First-principles data

CCSD(T)//ωB97X-D3(BJ) gives the gas-phase dissociative ionization e⁻ + GaCl(OiPr) → GaCl⁺ + OiPr + 2 e⁻ (remark: not checked against measurements) a thermochemical threshold energy at 0 K of 11.56 eV.
r²SCAN-D4//ωB97X-D3(BJ) predicts that the gas-phase dissociative electron attachment e⁻ + In(NCO)2 → In(NCO)⁻ + NCO (remark: not checked against measurements) has a thermochemical threshold energy at 0 K of 1.11 eV.
PBE0-D3(BJ)//ωB97X-D3(BJ) gives the electron-induced ion-pair dissociation of gaseous Ta(SH)3 into SH⁻ and rearranged Ta(SH)2⁺ (remark: not checked against measurements; a ground state's spin is unsure; the neutral has a lower form) a thermochemical threshold energy at 0 K of 7.86 eV.
r²SCAN-D4//ωB97X-D3(BJ) gives the dissociative attachment process e + AlI2 → I + AlI⁻ in the gas phase (remark: not checked against measurements) a thermochemical threshold energy at 0 K of 1.35 eV.
ωB97M-V//ωB97X-D3(BJ) predicts that the gas-phase dissociative ionization e⁻ + BiMe3 → BiMe2⁺ + CH3 + 2 e⁻ (remark: not checked against measurements) has a thermochemical threshold energy at 0 K of 9.31 eV.
r²SCAN-D4//ωB97X-D3(BJ) predicts that the gas-phase dissociative ionization e⁻ + SiOI2 → SiI2⁺ + O + 2 e⁻ (remark: not checked against measurements) has a thermochemical threshold energy at 0 K of 14.10 eV.
ωB97M-V//ωB97X-D3(BJ) predicts that the gas-phase dissociative electron attachment e⁻ + TiCp(NMe2) → TiCp⁻ + NMe2 (remark: not checked against measurements; a ground state's spin is unsure) has a thermochemical threshold energy at 0 K of 3.13 eV.
B2GP-PLYP-D3(BJ)//ωB97X-D3(BJ) predicts that the electron-capture-induced dissociation of vapor-phase La(SH) into SH and La⁻ (remark: not checked against measurements; an atom's spin-orbit lowering may be too small) has a thermochemical threshold energy at 0 K of 3.62 eV.
PBE0-D3(BJ)//ωB97X-D3(BJ) gives the gas-phase dissociative ionization e⁻ + AlMe3(C2H4) → AlMe3 + C2H4⁺ + 2 e⁻ (remark: not checked against measurements) a thermochemical threshold energy at 0 K of 10.54 eV.
r²SCAN-D4//ωB97X-D3(BJ) predicts that the gas-phase dissociative electron attachment e⁻ + InMe3(C2H4) → InMe3⁻ + C2H4 (remark: not checked against measurements) has a thermochemical threshold energy at 0 K of -0.05 eV.
r²SCAN-D4//ωB97X-D3(BJ) predicts that the gas-phase dissociative ionization e⁻ + SiH2Et → SiH2⁺ + C2H5 + 2 e⁻ (remark: not checked against measurements) has a thermochemical threshold energy at 0 K of 11.59 eV.
r²SCAN-D4//ωB97X-D3(BJ) predicts that the gas-phase dissociative ionization e⁻ + AsH(tBu) → As(tBu)⁺ (rearranged) + H + 2 e⁻ (remark: not checked against measurements) has a thermochemical threshold energy at 0 K of 10.69 eV.